Calculated properties

SevenNet-0 (machine-learned potential) gives Hf5CN4 (R-3m) (-0.75% biaxial strain in the (0001) plane) an elastic strain energy of 1.506 meV/atom and a mean in-plane stress (negative in compression) of -2.715 GPa.

MACE-MPA-0 (machine-learned potential) predicts that orthorhombic potassium metastannate (Pnma) (+4.5% equibiaxial strain in (100)) has an elastic strain energy of 18.73 meV/atom and a mean in-plane stress (negative in compression) of 3.222 GPa.

PET-OMat-S (machine-learned potential) gives HfTiGe2Si2 (F222) (-1% uniaxial strain along [100]) an elastic strain energy of 1.162 meV/atom and a tension-positive uniaxial stress of -2.347 GPa.

PET-OMAD-S (machine-learned potential) predicts that monoclinic Si₈C₇Ge (Pm) (uniaxial [010] strain of -1.5%) has an elastic strain energy of 2.751 meV/atom and a tension-positive uniaxial stress of -5.238 GPa.

GFN1-xTB (tight binding) predicts that 4H-carborundum (-2.4% equibiaxial strain in (0001)) has an elastic strain energy of 20.85 meV/atom and a mean in-plane stress (negative in compression) of -12.76 GPa.

vdW-DF-C09 predicts that orthorhombic tin lead oxide (SnPbO₂) (Cmc2₁) (+1.5% equibiaxial strain in (001)) has an elastic strain energy of 2.833 meV/atom and a mean in-plane stress (negative in compression) of 1.658 GPa.

PET-OMat-S (machine-learned potential) gives AlInPAs (R3m) (+1.6% biaxial strain in the (11-20) plane) an elastic strain energy of 5.214 meV/atom and a mean in-plane stress (negative in compression) of 2.040 GPa.

DFT-PBE gives trigonal Al₃P₂As (P3m1) (uniaxial [0001] strain of -1.5%) an elastic strain energy of 2.158 meV/atom and a tension-positive uniaxial stress of -2.076 GPa.

DFT-r2SCAN gives tetragonal rubidium iron tetrafluoride (P4/mmm) (+1% equibiaxial strain in (001)) an elastic strain energy of 1.591 meV/atom and a mean in-plane stress (negative in compression) of 1.544 GPa.

SevenNet-l3i5+D3(BJ) (machine-learned potential) predicts that trigonal GaIn₃Se₃S (P3m1) (-1.5% equibiaxial strain in (0001)) has an elastic strain energy of 3.452 meV/atom and a mean in-plane stress (negative in compression) of -1.379 GPa.

PET-OMAD-S+D3(BJ) (machine-learned potential) predicts that hexagonal tungsten disulphide (P6₃/mmc) (uniaxial [112̄0] strain of -1%) has an elastic strain energy of 1.305 meV/atom and a tension-positive uniaxial stress of -2.528 GPa.

DFT-PBEsol gives tetragonal Sn₂Ge₅Si (I4̄2m) ((001) in-plane biaxial strain of +2%, no out-of-plane cell relaxation) an elastic strain energy of 8.188 meV/atom and a mean in-plane stress (negative in compression) of 2.604 GPa.

PET-OMat-S (machine-learned potential) gives cubic strontium titanium oxide (Pm3̄m) (+1.5% strain along [001], no Poisson relaxation) an elastic strain energy of 2.524 meV/atom and a tension-positive uniaxial stress of 4.286 GPa.

PET-OMAD-S (machine-learned potential) predicts that tetragonal HfTiCN (P4/mmm) (uniaxial [001] strain of -1.6%) has an elastic strain energy of 5.130 meV/atom and a tension-positive uniaxial stress of -9.835 GPa.

DFT-PBEsol gives orthorhombic calcium zinc fluoride (Ca₃ZnF₈) (Cmmm) (-1.2% equibiaxial strain in (100)) an elastic strain energy of 2.881 meV/atom and a mean in-plane stress (negative in compression) of -2.296 GPa.

rigid-ion Morse (force field) predicts that orthorhombic SnSi₃O₈ (Pmmm) ((001) in-plane biaxial strain of +2%, no out-of-plane cell relaxation) has an elastic strain energy of 16.35 meV/atom and a mean in-plane stress (negative in compression) of 13.52 GPa.